r2SCAN+rVV10 run on CoPt(101) (P4/mmm)/MoS₂(0001) (P6₃/mmc) interface finished: shortest interatomic distance across the interface = 2.35 Å, potential step due to the interface dipole = 0.155 eV